r2SCAN gives an O atom (bonded to 1 In, 2 Ga and 1 Zn; to 1 In and 2 Ga without the defect; 3.59 Å from the defect) at interstitial H (charge -1; as a hydroxyl; nearest metals Zn at 2.5 Å, Ga at 2.6 Å, Ga at 2.6 Å, Zn at 2.7 Å and In at 3.0 Å) in amorphous InGaZnO4 (remark: such values missed their lab check; a learned potential made the glass; it may ionize in a larger cell; metals trap two of the electrons, and in HSE06 such forms are almost never as stable as charge +1; includes a lasting rearrangement of the glass) a nuclear quadrupole coupling constant C_Q of ¹⁷O of -4.10 MHz and an asymmetry parameter η of the electric field gradient tensor of 0.07.